Simulation summary

r2SCAN+rVV10 gives N substituting for S in W2SSe3 (P3m1) (1 in 4) a calculated energy of the lowest unoccupied state relative to the highest occupied state of 0.000 eV. PBEsol predicts that selenium replacing antimony (site 2 of 2) in orthorhombic In5Sb4Bi (#44) (12.5% Se doping) has a calculated energy of the lowest unoccupied state relative to the highest occupied state of 0.000 eV. PW91 predicts that a neutral vacant chromium site in hexagonal chromium disilicide (calculated in a cell of 27 atoms) has a calculated energy of the lowest unoccupied state relative to the highest occupied state of 0.023 eV. HSE06@PBE gives a neutral aluminum antisite on the chlorine site in a sheet of AlCl3 (aluminium trichloride) (calculated in a cell of 32 atoms) a calculated energy of the lowest unoccupied state relative to the highest occupied state of 2.576 eV. PBE predicts that Ga4As3Sb (R3m) has a calculated energy of the lowest unoccupied state relative to the highest occupied state of 0.000 eV. r²SCAN gives a neutral tellurium self-interstitial in trigonal Ge2Sc2Te5 (#164) (calculated in a cell of 36 atoms) a calculated energy of the lowest unoccupied state relative to the highest occupied state of 0.264 eV. PBE+D3(BJ) gives As substituting for S (site 5 of 6) in Hf3ZrS6Se2 (Cm) (1 in 12) a calculated energy of the lowest unoccupied state relative to the highest occupied state of 0.000 eV. PBE+D3 predicts that bromine at a substitutional site in trigonal tellurium (1 out of 27) has a calculated energy of the lowest unoccupied state relative to the highest occupied state of 0.000 eV. LDA gives a neutral Al vacancy in LaAlSi (I41md) (30-atom cell) a calculated energy of the lowest unoccupied state relative to the highest occupied state of 0.000 eV. RPBE predicts that hafnium replacing yttrium (site 1 of 3) in rhombohedral Y3Sc4N7 (#160) (11.1% Hf doping) has a calculated energy of the lowest unoccupied state relative to the highest occupied state of 0.000 eV. PBE predicts that trigonal HfTiS3Se (#156) has a calculated energy of the lowest unoccupied state relative to the highest occupied state of 0.000 eV. PW91 gives cadmium replacing indium in tetragonal ScInN2 (#141) (12.5% Cd doping) a calculated energy of the lowest unoccupied state relative to the highest occupied state of 0.000 eV. LDA gives rhombohedral Sn2S3Te (#166) a calculated energy of the lowest unoccupied state relative to the highest occupied state of 0.000 eV. HSE06@PBE gives a neutral vacant selenium site (site 5 of 5) in trigonal W3MoS3Se5 (#156) (calculated in a cell of 36 atoms) a calculated energy of the lowest unoccupied state relative to the highest occupied state of 0.652 eV. PBE+D3(BJ) predicts that rhombohedral BiSbTe3 (#166) has a calculated energy of the lowest unoccupied state relative to the highest occupied state of 0.081 eV. PBE gives a neutral vacant indium site (site 2 of 2) in trigonal In2GaAl3N6 (#156) (calculated in a cell of 36 atoms) a calculated energy of the lowest unoccupied state relative to the highest occupied state of 0.000 eV. HSE06 predicts that a neutral nitrogen antisite on the bromine site in α-hafnium nitride bromide (calculated in a cell of 24 atoms) has a calculated energy of the lowest unoccupied state relative to the highest occupied state of 1.617 eV, a net spin magnetic moment per cell of 2 μB and a maximum site-projected spin moment of 1.147 μB. PBEsol gives a neutral vacant antimony site in trigonal GaSb (gallium(III) antimonide) (#156) (calculated in a cell of 36 atoms) a calculated energy of the lowest unoccupied state relative to the highest occupied state of 0.000 eV. vdW-DF-C09 predicts that tin replacing phosphorus (site 4 of 6) in trigonal In3GaAl2P6 (#156) (4.17% Sn doping) (remark: doubtful: the moment doesn't fit the electron count, so bands are partly filled on this k-mesh) has a calculated energy of the lowest unoccupied state relative to the highest occupied state of 0.000 eV. PBE gives phosphorus at a substitutional site in diamond-cubic germanium (6.25% P doping) a calculated energy of the lowest unoccupied state relative to the highest occupied state of 0.000 eV. r²SCAN gives germanium replacing phosphorus (site 3 of 6) in trigonal In3Ga2AlP6 (#156) (16.7% Ge doping) a calculated energy of the lowest unoccupied state relative to the highest occupied state of 0.000 eV. PBEsol gives a neutral silicon self-interstitial in trigonal GeSi2 (#164) (-1.2% equibiaxial strain in (0001) ∥ cubic {111}, supercell size: 54 atoms) a calculated energy of the lowest unoccupied state relative to the highest occupied state of 0.000 eV. PBE+D3(BJ) gives bismuth replacing selenium (site 3 of 4) in trigonal Sn3S2Se4 (#156) (6.25% Bi doping) a calculated energy of the lowest unoccupied state relative to the highest occupied state of 0.000 eV. PBEsol predicts that a neutral germanium antisite on the silicon site (next to 3 Ge and 1 Sn) in triclinic Sn2Ge3Si3 (#1) (calculated in a cell of 32 atoms) has a calculated energy of the lowest unoccupied state relative to the highest occupied state of 0.122 eV.